formula  symmetry  case  theory  remark  formation energy [eV/atom]  measured
tetragonal Cd2GaLiTe4  I-42m  -  SCAN+rVV10  -  -0.5  -
cubic AlCuTiZn  F-43m  -  SevenNet-l3i5 (machine-learned potential)  -  -0.2  -
orthorhombic SiZn3  Pmm2  -  r2SCAN  -  0.3  -
tetragonal Ag2PbS4Sr  I-42m  -  r2SCAN  -  -0.7  -
monoclinic BiGaSeTe  Cm  -  PBEsol  -  -0.3  -
monoclinic Al2As2Ga2SeSn  C2  -  r2SCAN+D3(BJ)  doubtful: it includes the strain energy of another functional's geometry  -0.4  -
rhombohedral Ga4MgP4S  R3m  -  r2SCAN  -  -0.7  -
NaN3  R-3m  started as R-3m  WC  -  -0.1  formation enthalpy = 21.7 kJ/mol (298.15 K)
orthorhombic Al3InSb5Tl  Imm2  -  PET-OMat-S (machine-learned potential)  -  -0.1  -
cubic Fe4RuTa  F-43m  -  TPSS  doubtful: it includes the strain energy of another functional's geometry  -0.1  -
tetragonal C4CdHgN4S4  I-4  -  PBEsol  -  0.2  -
Nb4Ta3Mo2  P-3m1  -  HSE06  -  0.0  -
trigonal InK3Nb2O8  P-3m1  -  PBEsol  -  -2.3  -
monoclinic CdNaS2Tl  C2/m  -  optB88-vdW  -  -0.9  -
tetragonal AsLaPd  I41md  -  SevenNet-0 (machine-learned potential)  -  -1.3  -
MoCu  P63/mmc  -  HSE06  -  1.2  -